According to DFT (r2SCAN), Cl in place of Al at the Σ = 5 (310) symmetric tilt grain boundary (tilt axis [001]) in θ-CuAl₂ (substitutional at the most compressed Al site, one solute per 0.91 nm²) (remark: not checked against measurements; the solute relaxes over 1 Å off that site) has a segregation energy relative to a substitutional site in bulk CuAl2 (negative = favorable segregation) of 0.52 eV.
According to HSE06 on r²SCAN geometries, 1.3×10²¹ cm⁻³ In-doped SiC (polytype 4H, P63mc, C-site dopant fraction 2.78%) (neutral dopant in a periodic supercell, hexagonal site with 4 Si neighbors, undoped r2SCAN lattice parameters, 3m site symmetry, without SOC) (remark: not checked against measurements; another form is close in energy, and other methods may prefer it; one dopant per cell can't show mixed charge states) has a free-carrier-to-dopant ratio n_free/N_dop (carriers in host bands) of 0.00.